Computed values

1. Bi2TiAlO6 in P4/mmm: GGA-PBEsol DOS near EF (about ±0.2 eV) 0.313 states/eV per atom
2. Pt2TaS4Se2 in P-3m1, No. 164: SCAN DOS near EF (about ±0.2 eV) 0.297 states/eV per atom
3. ordered Hf0.5Ti0.5B in Pmc21, No. 26: GGA-PBEsol DOS near EF (about ±0.2 eV) 0.502 states/eV per atom
4. MgRh in Pm-3m, on the lattice of MgAg: GGA-PBE (remark: doubtful) DOS near EF (about ±0.2 eV) 0.819 states/eV per atom
5. AuPt in R-3m, No. 166, -0.8% biaxial strain in the (0001) plane: GGA-PBE DOS near EF (about ±0.2 eV) 0.544 states/eV per atom, average vF 6.718 10⁵ m/s
6. AlCo2Nb in P4/mmm, No. 123: GGA-PBE DOS near EF (about ±0.2 eV) 0.734 states/eV per atom, average vF 3.843 10⁵ m/s
7. InAg in P-3m1, No. 164: revPBE (remark: doubtful: the k-mesh, or the interpolation on it, may be too coarse) DOS near EF (about ±0.2 eV) 0.291 states/eV per atom, average vF 10.03 10⁵ m/s
8. MgIrAs2 in R3m: r²SCAN DOS near EF (about ±0.2 eV) 0.494 states/eV per atom, average vF 4.855 10⁵ m/s
9. FeSr2TeO6 in I4/m, No. 87: PW91+U (remark: doubtful) DOS near EF (about ±0.2 eV) 0.071 states/eV per atom, electron spin polarization in an energy window around EF -37.40 %
10. Al2Co in I4/mmm, No. 139: RPBE DOS near EF (about ±0.2 eV) 0.520 states/eV per atom, average vF 3.034 10⁵ m/s, VRH shear modulus G 64.43 GPa, Hill Young's modulus EH 168.1 GPa, polycrystalline Poisson's ratio ν (Hill average) 0.305
11. NiCo2Fe3 in P-3m1, No. 164: revPBE DOS near EF (about ±0.2 eV) 1.207 states/eV per atom, electron spin polarization in an energy window around EF -75.49 %, maximum local spin moment 2.745 Bohr magnetons
12. In2Cu3Ag3 in Pmm2, No. 25: RPBE DOS near EF (about ±0.2 eV) 0.314 states/eV per atom